1. 3R β-CuCNS in R3m, vanadium atom occupying a Cu lattice site, with 6.25% vanadium: r2SCAN meta-GGA (remark: doubtful) largest on-site spin moment 2.336 μ_B